compound	space group	theory	magnetic moment [μB/atom]
β-AgVO3	#8	r²SCAN	0.00
Ba8Zn15SnO24	#42	r2SCANh	0.00
SnGe4Te4Se	#160	HSE06+D3	0.00
Sr2Cr3As2O2	#139	r2SCAN+rVV10	0.00